{"formula": "Ti3VCN", "sg": "Imm2", "xc": "MACE-MPA-0 (machine-learned potential)", "ΔH_f [eV per atom]": -0.88}
{"formula": "hexagonal Y3NiAl5", "sg": "P-62m, No. 189", "xc": "PBEsol", "ΔH_f [eV per atom]": -0.58}